compound  symmetry  case  theory  remark  result
CaAu2GeS4  I222  -  evGW0@r2SCAN  -  theoretical smallest valence-to-conduction band gap at the same k-point 3.005 eV
AuAlS2  P3m1, no. 156  -  DFT (LDA)  -  CBM effective mass 0.31 m_e
PdZnIn4  P4/mmm  -  DFT-r2SCAN  -  ρλ along the c-axis 11.53 10⁻¹⁶ Ω m²
Sc2O2Se  P-3m1, no. 164  -  DFT-r2SCAN  -  crystallographic density D_x 4.627 g/cm3; mean nearest-neighbour (NN) spacing 2.270 Å; a 3.589 Å; cell length c 6.463 Å; average nearest-neighbor distance at the 6-coordinate Se site 2.817 Å
AgBO2  I-42d  -  r2SCAN+rVV10  -  CBM effective mass 0.48 m_e
CaPbF6 (calcium hexafluoroplumbate)  R-3, no. 148  -  PBEsol+D3  doubtful: it relaxed to a cell whose proportions differ from the given one's by over 8%  V/N 15.4 A^3/atom
Fr3CsPt2H4  Amm2  +3% biaxial strain in the (100) plane  r2SCAN+SOC  -  E_strain 4.744 meV/atom; average of the two in-plane principal stresses (tension taken as positive) 0.840 GPa
Ba2La2O2S3  C2/m, no. 12  -  DFT (LDA)  -  theoretical energy band gap 2.00 eV